Calculated properties

1. Y₄ZnSe₇ [Cm]: r2SCAN (remark: without LO-TO splitting) top zone-centre optical mode 222 cm-1
2. Cu2ZnGeTe3S [Cm], +2.4% uniaxial strain along [010]: HSE06 theoretical band-gap energy 0.5 eV
3. CdLiKS₂ [P2/c]: PBEsol average electron effective mass 0.28 mₑ
4. Mn3CoNi2 [P4/mmm]: MEAM (force field) maximum phonon frequency at Γ (simulation cell) 293.2 cm-1
5. Bi₂Te₂O₇ [C2/m], uniaxial [100] strain of +2%: PBEsol lowest Γ-point phonon frequency excluding acoustic modes (imaginary reported as negative) -69.12 cm-1, orientationally averaged electronic relative permittivity εr,∞ 5.507, mean long-wavelength refractive index 2.347
6. Ba4LiZn [P4/mmm]: HSE06 V/N 48 Å^3/atom
7. WZnN₂ [P6₃/mmc]: r2SCAN V/N 10 Å^3/atom
8. ZnPd5Al4 [P4/mmm], on the lattice of MgPd5Al4: LDA electronic DOS in a window of about ±0.2 eV centered on the Fermi energy 0.338 states/eV per atom
9. AgBa₂P [R3̄m]: PBEsol average electron effective mass 0.28 mₑ
10. scheelite-type lutetium vanadate [I4₁/a]: optB88-vdW (remark: doubtful: it includes the strain energy of another functional's geometry) E_f -3.3 eV atom⁻¹
11. YPdP [F-43m]: PET-MAD-S 1.6+D3(BJ) (machine-learned potential) E_f -1.2 eV atom⁻¹
12. Rh₂Ti [Cmmm], +1% equibiaxial strain in (001): PBEsol (remark: without LO-TO splitting) top zone-centre optical mode 273 cm-1
13. Ni3Sn [P63/mmc], +1.6% biaxial strain in the (10-10) plane: vdW-DF-cx electronic DOS in a window of about ±0.2 eV centered on the Fermi energy 0.617 states/eV per atom
14. Hf₅BN₄ [I4/m], pressurized to 3 GPa: PET-OMAD-S (machine-learned potential) lowest Γ-point phonon frequency excluding acoustic modes (imaginary reported as negative) 131.9 cm-1
15. MoV₃ [Cmcm]: r2SCAN electron-phonon resistivity at 300 K 26 μΩ·cm
16. Co₄V₄Si₃Ge [P4̄3m]: PBEsol transverse acoustic velocity vT in polycrystalline form 4.136 km/s, elastic Debye temperature θD 583.2 K